Calculated properties

- ordered Cs$_{0.5}$Rb$_{0.5}$HS in Pm, monoclinic, -0.75% biaxial strain in the (100) plane: DFT-r2SCAN (remark: doubtful: the differences between the cells may be largely numerical noise or rounding; without LO-TO splitting) ω$_{max}$(Γ) 2664 cm^-1
- ordered CuS$_{0.5}$Te$_{0.5}$ in P$\bar{4}$m2, tetragonal, +2.4% biaxial strain in the (100) plane: PBEsol+DMFT maximum long-time d-shell magnetic moment in the paramagnetic phase 0.016 Bohr magnetons, largest instantaneous d-shell magnetic moment 0.427 Bohr magnetons, mass enhancement m*/m 1.010
- ordered Mg$_{0.25}$Cd$_{0.5}$Hg$_{0.25}$S in I$\bar{4}$2m, tetragonal, +1% biaxial strain in the (001) plane: DFT-PBEsol energy relative to the unstrained structure 0.693 meV atom⁻¹, average in-plane stress (tensile positive) 0.454 GPa
- Li$_3$ErBi$_2$ in P$\bar{3}$m1, trigonal: PBEsol+SOC net spin moment 0.40 μ_B/atom
- V$_6$Mn$_4$CoPd in I4/mmm, tetragonal: PET-OMat-S (machine-learned potential) bulk elastic modulus 204 GPa
- SbP3 in R32, on the lattice of AsP3: DFT-r2SCAN D(E) averaged from about 0.2 eV below to about 0.2 eV above E$_F$ 0.394 states/eV per atom, average Fermi velocity 4.545 10⁵ m/s
- YScInN$_3$ in P3m1, trigonal, -2.25% biaxial strain in the (10-10) plane, other dimensions held: DFT-PBEsol energy relative to the unstrained structure 19.40 meV atom⁻¹, average in-plane stress (tensile positive) -11.26 GPa
- Ga$_4$NP$_2$As in R3m, rhombohedral: DFT-HSE06 E$_f$ -0.28 eV/atom